| compound | space group | system | functional | result |
|---|---|---|---|---|
| BiGa<sub>2</sub>Sr<sub>2</sub> | Cmmm, orthorhombic | - | r²SCAN | lattice parameter a 4.311 Å; cell parameter along the b axis 14.92 Å; unit-cell parameter c 4.579 Å; density 5.907 g/cm3; mean nearest-neighbour (NN) spacing 2.967 Å; minimum first-shell distance around Bi 3.129 Å |
| CdF<sub>6</sub>In<sub>2</sub>Zn | P4/mmm, tetragonal | P = 3 GPa | HSE | lattice parameter a 4.286 Å; unit-cell parameter c 8.440 Å; density 5.585 g/cm3; mean nearest-neighbour (NN) spacing 2.240 Å; average nearest-neighbor distance at the 12-coordinate In site 3.016 Å |